Ag3In4Sn in No. 6, under uniaxial strain of +2% in the [001] direction; DFT-PBE; density of states within about 0.2 eV of the Fermi level: 0.366 states/eV per atom
Pt2Ge in P63/mmc; DFT (LDA); density of states within about 0.2 eV of the Fermi level: 0.535 states/eV per atom
Na2Re2AsP in P4mm; DFT-PBE; density of states within about 0.2 eV of the Fermi level: 0.500 states/eV per atom
Sc2Ni2SnS in No. 160; DFT-PBEsol (remark: doubtful); density of states within about 0.2 eV of the Fermi level: 0.136 states/eV per atom
CuGaAl in No. 216; DFT-r2SCAN; density of states within about 0.2 eV of the Fermi level: 0.256 states/eV per atom; mean Fermi velocity: 12.46 10⁵ m/s; shear modulus (Hill average): 51.62 GPa; Young's modulus (Hill average): 132.9 GPa; elastic constant C11: 155.6 GPa; elastic constant C12: 78.68 GPa
cubic PbMoO3; DFT (LDA); density of states within about 0.2 eV of the Fermi level: 0.403 states/eV per atom
HfNbSi2 in Pmmm; revPBE; density of states within about 0.2 eV of the Fermi level: 0.540 states/eV per atom; mean Fermi velocity: 5.319 10⁵ m/s
NbMo in No. 166; WC; density of states within about 0.2 eV of the Fermi level: 0.902 states/eV per atom
SnSTe, two-dimensional crystal; DFT-PBE; density of states within about 0.2 eV of the Fermi level: 0.204 states/eV per atom
Sc3RuIr2P3 in No. 38, biaxially strained by +1% in the (010) plane; DFT-PBEsol; density of states within about 0.2 eV of the Fermi level: 0.508 states/eV per atom; energy relative to the unstrained cell: 3.255 meV/atom; mean in-plane stress, positive in tension: 3.652 GPa
SnGe5Si2 in P3m1, -1% uniaxial strain along [0001]; r²SCAN+D3(BJ); density of states within about 0.2 eV of the Fermi level: 0.054 states/eV per atom; energy relative to the unstrained cell: 1.200 meV/atom; uniaxial stress, positive in tension: -1.664 GPa
ordered NiZnSb0.5As0.5 in No. 99; DFT-PBEsol; density of states within about 0.2 eV of the Fermi level: 0.408 states/eV per atom
FeCo2Ni in No. 166; revPBE; density of states within about 0.2 eV of the Fermi level: 1.146 states/eV per atom; mean Fermi velocity: 2.638 10⁵ m/s; spin polarisation near the Fermi level: -71.97 %; largest spin moment on one atom: 2.495 μB
indium metal in No. 229; DFT (LDA); density of states within about 0.2 eV of the Fermi level: 0.438 states/eV per atom; mean Fermi velocity: 15.77 10⁵ m/s; elastic constant C11: 50.55 GPa; elastic constant C12: 54.11 GPa; elastic constant C44: 13.16 GPa
NbW2Mo in No. 47, biaxially strained by -1% in the (001) plane; PW91; density of states within about 0.2 eV of the Fermi level: 0.440 states/eV per atom; mean Fermi velocity: 7.455 10⁵ m/s
Hf2TaS5Se in No. 156, under uniaxial strain of +2% in the [1-100] direction; DFT-PBE; density of states within about 0.2 eV of the Fermi level: 0.277 states/eV per atom
Hf4ZrCN4 in R3m, +2.4% uniaxial strain along [1-100]; LDA (VWN); density of states within about 0.2 eV of the Fermi level: 0.305 states/eV per atom
In2AlAs3 in No. 164; DFT-r2SCAN; density of states within about 0.2 eV of the Fermi level: 0.475 states/eV per atom
Nb2CoCuSn2 in P3m1; DFT-PBEsol; density of states within about 0.2 eV of the Fermi level: 0.795 states/eV per atom
IrAs in No. 194; r²SCAN+rVV10; density of states within about 0.2 eV of the Fermi level: 0.517 states/eV per atom; mean Fermi velocity: 7.294 10⁵ m/s
Hf2ZrTiN4 in Cm, +1.5% biaxial strain in the (010) plane; DFT-PBE; density of states within about 0.2 eV of the Fermi level: 0.368 states/eV per atom; energy relative to the unstrained cell: 7.857 meV/atom; mean in-plane stress, positive in tension: 7.253 GPa
CoPt2Ni in P3m1; DFT-r2SCAN; density of states within about 0.2 eV of the Fermi level: 0.961 states/eV per atom; mean Fermi velocity: 3.701 10⁵ m/s; spin polarisation near the Fermi level: -63.05 %; largest spin moment on one atom: 2.111 μB
Ag3In in No. 164; rSCAN; density of states within about 0.2 eV of the Fermi level: 0.276 states/eV per atom; mean Fermi velocity: 11.34 10⁵ m/s
La2FeScO6 in P4/mmm; DFT-r2SCAN; density of states within about 0.2 eV of the Fermi level: 0.187 states/eV per atom; spin polarisation near the Fermi level: 0.64 %